First-principles data

Crystal & Space group & Case & Theory & Remark & Result \\
\hline
InS & - & sheet, +0.75% uniaxial strain in its plane, at right angles to a shortest lattice vector & PBE & - & strain energy 0.280 meV/atom; uniaxial stress (tension positive) 0.391 N/m \\
lanthanum aluminum oxide LaAlO$_3$ & I4/mcm & +1% biaxial strain in the (001) plane & PBE & - & strain energy 2.047 meV/atom; mean in-plane stress σ$_∥$ (positive = tensile) 3.135 GPa \\
hafnium zirconium titanium nitride HfZr$_2$Ti$_2$N$_5$ & R$\bar{3}$m & -2% uniaxial strain along [0001] & PET-OMAD-S (machine-learned potential) & - & strain energy 3.470 meV/atom; σ$_{uniaxial}$ (tensile > 0) -5.051 GPa \\
NiCo$_5$Pd$_2$ intermetallic & P3m1 & -1.5% biaxial strain in the (0001) plane & EAM (force field) & - & strain energy 5.592 meV/atom; mean in-plane stress σ$_∥$ (positive = tensile) -5.075 GPa \\
ZnSiO$_3$ & R32 & -1% biaxial strain in the (0001) plane & PBE & - & strain energy 3.083 meV/atom; mean in-plane stress σ$_∥$ (positive = tensile) -5.051 GPa \\
magnesium tin arsenide MgSnAs$_2$ & R3m & +1.5% uniaxial strain along [11-20] & PET-MAD-S 1.6 (machine-learned potential) & - & strain energy 1.121 meV/atom; σ$_{uniaxial}$ (tensile > 0) 0.844 GPa \\
Nb & - & +2% biaxial strain in the (001) plane, other dimensions held & SevenNet-l3i5 (machine-learned potential) & - & strain energy 16.51 meV/atom; mean in-plane stress σ$_∥$ (positive = tensile) 6.905 GPa \\
tantalum vanadium oxide Ta$_3$VO$_{10}$ & Pm & -2% uniaxial strain along [100] & PBE & - & strain energy 4.912 meV/atom; σ$_{uniaxial}$ (tensile > 0) -6.607 GPa \\
Ni$_2$Al intermetallic & P$\bar{3}$m1 & +3% uniaxial strain along [11-20] & EAM (force field) & - & strain energy 4.700 meV/atom; σ$_{uniaxial}$ (tensile > 0) 4.716 GPa \\
CdCl2 & R-3m & +2% biaxial strain in the (0001) plane & RPBE+D3 & - & strain energy 3.249 meV/atom; mean in-plane stress σ$_∥$ (positive = tensile) 1.143 GPa \\
Sr$_2$InSbN$_4$ & C2/m & -1.5% biaxial strain in the (001) plane & PBE & - & strain energy 4.813 meV/atom; mean in-plane stress σ$_∥$ (positive = tensile) -3.444 GPa \\
indium gallium nitride InGaN$_2$ & P$\bar{4}$m2 & +3% uniaxial strain along [110] & GFN1-xTB (tight binding) & - & strain energy 3.214 meV/atom; σ$_{uniaxial}$ (tensile > 0) 2.361 GPa \\
Co$_9$PtNi$_2$ intermetallic & P4/mmm & +1.5% biaxial strain in the (001) plane & PET-OMat-S (machine-learned potential) & - & strain energy 3.398 meV/atom; mean in-plane stress σ$_∥$ (positive = tensile) 3.107 GPa \\
manganese cobalt gallium germanide Mn$_3$Co$_3$GaGe & P4mm & +2% uniaxial strain along [001], other dimensions held & PBEsol & doubtful & strain energy 2.523 meV/atom \\
WMoS$_2$Se$_2$ & Cm & +2.4% shear strain between [010] and [001] & PET-MAD-S 1.6+D3(BJ) (machine-learned potential) & - & strain energy 2.836 meV/atom; stress in shear 1.954 GPa \\
InGa2As3 & I-4m2 & +2.4% biaxial strain in the (001) plane, other dimensions held & GFN1-xTB (tight binding) & - & strain energy 10.92 meV/atom; mean in-plane stress σ$_∥$ (positive = tensile) 2.799 GPa \\